Calculated properties

| Compound | Case | Functional | Remark | Result |
|---|---|---|---|---|
| layered hexagonal Al0.75Sc0.25N alloyed with Ga (16.7% of the cation sublattice), flat layers imposed | Al28Sc12Ga8N48 SQS supercell, one configuration, coherent with wurtzite (0001) at +3% biaxial strain | r²SCAN+rVV10 | - | mean Al charge state from Bader partitioning, positive for electron loss 2.51 e; mean Ga charge state from Bader partitioning, positive for electron loss 1.71 e; mean Sc charge state from Bader partitioning, positive for electron loss 1.87 e; mean N charge state from Bader partitioning, positive for electron loss -2.22 e |
| Ca-Sn co-doped wurtzite AlN with 4.17% Ca and 4.17% Sn on the cation sites | no applied stress, one SQS realization with cell contents Al44Ca2Sn2N48 | r²SCAN+rVV10 | - | mean Al charge state from Bader partitioning, positive for electron loss 2.50 e; mean Ca charge state from Bader partitioning, positive for electron loss 1.42 e; mean Sn charge state from Bader partitioning, positive for electron loss 2.04 e; mean N charge state from Bader partitioning, positive for electron loss -2.43 e |
| wurtzite AlN with Mg on 8.33% of the cation sites and Zr on 8.33% of the cation sites | (0001) film at 0% biaxial strain, one quasi-random Al40Mg4Zr4N48 cell | r²SCAN+rVV10 | - | mean Al charge state from Bader partitioning, positive for electron loss 2.50 e; mean Mg charge state from Bader partitioning, positive for electron loss 1.69 e; mean Zr charge state from Bader partitioning, positive for electron loss 2.29 e; mean N charge state from Bader partitioning, positive for electron loss -2.41 e |
| Al0.83Sc0.17N in the NaCl (B1) structure containing 2.08% indium on the metal sites | no applied stress, one SQS realization with cell contents Al39Sc8InN48 | r²SCAN+rVV10 | - | mean Al charge state from Bader partitioning, positive for electron loss 2.53 e; mean Sc charge state from Bader partitioning, positive for electron loss 1.90 e; mean In charge state from Bader partitioning, positive for electron loss 1.72 e; mean N charge state from Bader partitioning, positive for electron loss -2.41 e |
| wurtzite AlN with 16.7% La on the cation sublattice, the La atoms filling neighboring basal planes in turn | no external stress, supercell composition Al40La8N48 | r²SCAN+rVV10 | - | mean Al charge state from Bader partitioning, positive for electron loss 2.49 e; mean La charge state from Bader partitioning, positive for electron loss 1.69 e; mean N charge state from Bader partitioning, positive for electron loss -2.35 e |
| w-Al0.67Sc0.33N:In with In at 8.33% of cation sites | no applied stress, one SQS realization with cell contents Al28Sc16In4N48 | r²SCAN+rVV10 | - | mean Al charge state from Bader partitioning, positive for electron loss 2.49 e; mean Sc charge state from Bader partitioning, positive for electron loss 1.88 e; mean In charge state from Bader partitioning, positive for electron loss 1.53 e; mean N charge state from Bader partitioning, positive for electron loss -2.21 e |
| Al-substituted Pbca HfO2 (antipolar orthorhombic), Al/(all cations) = 6.25%, compensating O vacancy site fraction = 1.56% | in-plane cell vectors of the polar phase's (111) plane scaled by -1% biaxial strain, own orientation of lowest energy, one special quasi-random Hf30Al2O63 cell | r²SCAN+rVV10 | - | mean Al charge state from Bader partitioning, positive for electron loss 2.60 e; mean Hf charge state from Bader partitioning, positive for electron loss 2.72 e; mean O charge state from Bader partitioning, positive for electron loss -1.38 e |
| w-AlN:Lu with Lu at 16.7% of cation sites | (0001) film, equibiaxial strain +3%, one SQS realization, cell contents Al40Lu8N48 | r²SCAN+rVV10 | - | mean Al charge state from Bader partitioning, positive for electron loss 2.49 e; mean Lu charge state from Bader partitioning, positive for electron loss 1.96 e; mean N charge state from Bader partitioning, positive for electron loss -2.40 e |
| w-AlN:Y with Y at 8.33% of cation sites | (0001) film, equibiaxial strain -2%, one SQS realization, cell contents Al44Y4N48 | r²SCAN+rVV10 | - | mean Al charge state from Bader partitioning, positive for electron loss 2.50 e; mean Y charge state from Bader partitioning, positive for electron loss 1.96 e; mean N charge state from Bader partitioning, positive for electron loss -2.45 e |
| monoclinic (P21/c) HfO2 with Al on 12.5% of the cation sites and compensating vacancies on 3.12% of the O sites, with the dopants filling adjacent cation planes in turn, normal to the polar phase's a axis | no external stress, supercell composition Hf28Al4O62 | r²SCAN+rVV10 | - | mean Al charge state from Bader partitioning, positive for electron loss 2.59 e; mean Hf charge state from Bader partitioning, positive for electron loss 2.72 e; mean O charge state from Bader partitioning, positive for electron loss -1.40 e |
| tetragonal (P42/nmc) ZrO2 with Al on 6.25% of the cation sites and compensating vacancies on 1.56% of the O sites | clamped to the polar phase's (111) plane at +2% biaxial strain, in its own lowest orientation, one quasi-random Zr30Al2O63 cell | r²SCAN+rVV10 | the tetragonal cell is distorted, and is tetragonal only on average | mean Al charge state from Bader partitioning, positive for electron loss 2.58 e; mean Zr charge state from Bader partitioning, positive for electron loss 2.69 e; mean O charge state from Bader partitioning, positive for electron loss -1.36 e |
| layered hexagonal AlN alloyed with Lu (33.3% of the cation sublattice), flat layers imposed | Al32Lu16N48 SQS supercell, one configuration, coherent with wurtzite (0001) at +3% biaxial strain | r²SCAN+rVV10 | - | mean Al charge state from Bader partitioning, positive for electron loss 2.50 e; mean Lu charge state from Bader partitioning, positive for electron loss 1.91 e; mean N charge state from Bader partitioning, positive for electron loss -2.31 e |
| Sc-substituted AlN in the zinc blende structure, with a Sc cation site fraction of 37.5% | no applied stress, one SQS realization with cell contents Al30Sc18N48 | r²SCAN+rVV10 | - | mean Al charge state from Bader partitioning, positive for electron loss 2.48 e; mean Sc charge state from Bader partitioning, positive for electron loss 1.86 e; mean N charge state from Bader partitioning, positive for electron loss -2.25 e |
| layered hexagonal AlN alloyed with Sc (27.1% of the cation sublattice), flat layers imposed | Al35Sc13N48 SQS supercell, one configuration, coherent with wurtzite (0001) at 0% biaxial strain | r²SCAN+rVV10 | - | mean Al charge state from Bader partitioning, positive for electron loss 2.52 e; mean Sc charge state from Bader partitioning, positive for electron loss 1.85 e; mean N charge state from Bader partitioning, positive for electron loss -2.34 e |
| Ge-substituted Al0.75Sc0.25N in the zinc blende structure, 18.8% of cation sites, charge-balanced by empty cation sites (6.25% of cation sites) | no applied stress, one SQS realization with cell contents Al24Sc12Ge9N48 | r²SCAN+rVV10 | - | mean Al charge state from Bader partitioning, positive for electron loss 2.49 e; mean Sc charge state from Bader partitioning, positive for electron loss 1.89 e; mean Ge charge state from Bader partitioning, positive for electron loss 2.02 e; mean N charge state from Bader partitioning, positive for electron loss -2.10 e |
| planar-constrained hexagonal h-Al0.67Sc0.33N with 8.33% of the cations replaced by Mg and 8.33% by Ti | no applied stress, one SQS realization with cell contents Al24Sc16Ti4Mg4N48 | r²SCAN+rVV10 | - | mean Al charge state from Bader partitioning, positive for electron loss 2.51 e; mean Sc charge state from Bader partitioning, positive for electron loss 1.88 e; mean Ti charge state from Bader partitioning, positive for electron loss 2.06 e; mean Mg charge state from Bader partitioning, positive for electron loss 1.70 e; mean N charge state from Bader partitioning, positive for electron loss -2.19 e |